Calculated properties

anatase TiO2 in I41/amd, Br on O's site by r2SCAN with HSE06 band edges (remark: an unsure finite-size correction; the host's gap is unsure; this method missed its lab check) => transition level above valence band (+7/+5) 0.89 eV, transition level below conduction band (+7/+5) 2.74 eV
hexagonal La2O3 in P-3m1, Si on La's site next to a vacancy of O, in its lowest form at each charge by DD-r2SCAN (remark: its two charges lie on unlike sites or axes; not checked against measurements) => transition level above valence band (+2/+1) 4.60 eV, pressure coefficient of the transition level's height above the valence band (+2/+1) -3 meV/GPa, pressure coefficient of the transition level's depth below the conduction band (+2/+1) 6 meV/GPa
copper adatom on a free-standing trigonal-prismatic (2H) MoS₂ monolayer by DFT-HSE06 (remark: depends on the cell's size; the carrier is lower when delocalised; such values missed their lab check) => transition level above valence band (0/-1) 2.63 eV, transition level below conduction band (0/-1) -0.41 eV, transition level relative to the vacuum level (0/-1) -3.75 eV
substitutional S on the Pt site in freestanding 1T-PtS₂ monolayer by DFT-HSE06 (remark: the defect holds the carrier little better than the perfect sheet does; such values missed their lab check) => transition level above valence band (+2/+1) -0.32 eV, transition level below conduction band (+2/+1) 3.01 eV, transition level relative to the vacuum level (+2/+1) -7.34 eV
substitutional OH on the S site in freestanding single-layer 1T-HfS₂ by rev-vdW-DF2 (remark: a shallow level, mostly set by the cell's size; depends on the cell's size; such values missed their lab check) => transition level above valence band (+1/0) 1.01 eV, transition level below conduction band (+1/0) 0.21 eV, transition level relative to the vacuum level (+1/0) -5.51 eV
one N atom replacing one O atom in amorphous In-Ga-Zn oxide (In:Ga:Zn atomic ratio 3:2:1), at an O site with original Ga–O bonds of 1.85 and 1.97 Å and In–O bonds of 2.25 and 2.63 Å by DFT-r2SCAN (remark: a learned potential made the glass; not checked against measurements, and a related check on crystals missed; one site in one model; includes a lasting rearrangement of the glass) => transition level above valence band (+1/-1) 0.31 eV
Te interstitial within a freestanding 2H-MoTe₂ monolayer by dielectric-dependent range-separated hybrid r2SCAN (remark: a charge is only barely stable; such values missed their lab check) => transition level above valence band (+2/+1) 0.09 eV, transition level below conduction band (+2/+1) 1.82 eV, transition level relative to the vacuum level (+2/+1) -5.31 eV
cubic yttria, point defect B_O by DD-RSH-CAM (remark: an unsure finite-size correction; the host's gap may be too wide) => transition level above valence band (+5/+4) 3.56 eV, transition level below conduction band (+5/+4) 3.52 eV
ZrO2 in P42/nmc, interstitial H by DFT-HSE06 (remark: the host's gap may be too narrow) => transition level above valence band (+1/-1) 4.11 eV, transition level below conduction band (+1/-1) 1.62 eV
gallium antimonide (GaSb), point defect Ta_Ga by DD-RSH-CAM (remark: an unsure finite-size correction; spin-orbit coupling matters here, and is left out; less sure for a partly filled d or f shell; a charge may not be stable) => transition level above valence band (0/-4) 1.01 eV, transition level below conduction band (0/-4) 0.01 eV
α-AlF3 in R-3c, interstitial Cu by G0W0@r2SCAN + r2SCAN relaxation energies (remark: a lower state may be missing; less sure for a partly filled d or f shell; an unsure finite-size correction; the host's gap may be too narrow; not converged with the cell's size; not checked against measurements) => transition level above valence band (+2/+1) 5.40 eV
Si2ON2 in Cmc21, Ni on Si's site by r2SCAN with HSE06 band edges (remark: less sure for a partly filled d or f shell; the host's gap may be too narrow; this method missed its lab check) => transition level above valence band (+1/0) 0.66 eV, transition level below conduction band (+1/0) 5.96 eV, transition level above valence band (0/-1) 1.55 eV, transition level below conduction band (0/-1) 5.06 eV, transition level above valence band (-1/-2) 3.78 eV, transition level below conduction band (-1/-2) 2.84 eV
quartz (silica) in P3₂21, point defect B_Si, spin magnetic moments of 2 and 1 μB in charge states +1 and 0, respectively, metastable in charge state +1 by DD-r2SCAN (remark: the same atoms are lower as another defect) => transition level above valence band (+1/0) 1.52 eV, transition level below conduction band (+1/0) 9.06 eV
beta-gallium(III) oxide in C2/m, V_Ga–N_O complex, minimum-energy configuration at every charge state by DFT-HSE06 (remark: its two charges lie on unlike sites or axes; not checked against measurements) => transition level above valence band (+4/+3) 1.76 eV
amorphous SiO₂ with one OH group to six Si, containing one interstitial Mg atom, ensemble mean over amorphous models, lowest-energy site in each by DD-PBE0 on r2SCAN geometries (remark: not checked against measurements; the glass is a bond-switching model) => transition level above valence band (+2/0) 6.24 eV
aluminum nitride (AlN), point defect O_N, minimum-energy configuration at every charge state by DFT-r2SCAN (remark: not checked against measurements) => transition level above valence band (+1/-1) 4.61 eV, pressure coefficient of the transition level's height above the valence band (+1/-1) 18 meV/GPa, pressure coefficient of the transition level's depth below the conduction band (+1/-1) 24 meV/GPa
β-Si3N4 in P63/m, H on N's site, on the 2c site with 3 Si neighbours at a mean 1.73 Å by DFT-HSE06 (remark: the host's gap may be too narrow) => transition level above valence band (+2/0) 2.03 eV, transition level below conduction band (+2/0) 3.73 eV, transition level above valence band (0/-2) 4.37 eV, transition level below conduction band (0/-2) 1.40 eV
monoclinic hafnia, point defect Cuᵢ, overall spin moment 1 μB when the defect charge is +2, 0 μB when it is +1 by DFT-HSE06 => transition level above valence band (+2/+1) 2.44 eV, transition level below conduction band (+2/+1) 3.28 eV
rhombohedral LaAlO3 in R-3c, Ru on Al's site by DD-RSH-CAM (remark: not converged with the cell's size; less sure for a partly filled d or f shell; r2SCAN misplaces the host's 4f levels; the carriers may be the host's own; a charge may not be stable; the host's gap may be too wide) => transition level above valence band (+3/+2) 0.57 eV, transition level below conduction band (+3/+2) 5.82 eV
rutile magnesium fluoride, point defect Si_F by G0W0@r2SCAN + r2SCAN relaxation energies (remark: an unsure finite-size correction; the host's gap may be too narrow; not converged with the cell's size; not checked against measurements) => transition level above valence band (+3/+2) 7.25 eV, transition level above valence band (+2/+1) 7.60 eV
HZO (HfZrO₄) in Cmmm, point defect C_O, at the 4g position coordinated by 1 Hf and 2 Zr atoms, mean bond length 2.10 Å by r2SCAN with HSE06 band edges (remark: the host's gap may be too narrow) => transition level above valence band (+4/+3) 2.61 eV, transition level below conduction band (+4/+3) 2.69 eV, transition level above valence band (+3/-1) 2.72 eV, transition level below conduction band (+3/-1) 2.58 eV, transition level above valence band (-1/-2) 3.08 eV, transition level below conduction band (-1/-2) 2.22 eV
In-for-Sn substitution in suspended single-layer SnSe with puckered (phosphorene-like) structure by r2SCAN+rVV10 (remark: such values missed their lab check) => transition level above valence band (+1/-1) 0.50 eV, transition level below conduction band (+1/-1) 0.88 eV, transition level relative to the vacuum level (+1/-1) -4.15 eV
α-Al2O3 in R-3c, Pd on Al's site, in its lowest form at each charge by DFT-HSE06 (remark: not checked against measurements) => transition level above valence band (+1/0) 2.94 eV, pressure coefficient of the transition level's height above the valence band (+1/0) 13 meV/GPa, pressure coefficient of the transition level's depth below the conduction band (+1/0) 38 meV/GPa
gallium nitride (GaN), point defect Rhᵢ, minimum-energy configuration at every charge state by DFT-r2SCAN (remark: not checked against measurements) => transition level above valence band (+1/0) 1.29 eV, pressure coefficient of the transition level's height above the valence band (+1/0) 21 meV/GPa, pressure coefficient of the transition level's depth below the conduction band (+1/0) 15 meV/GPa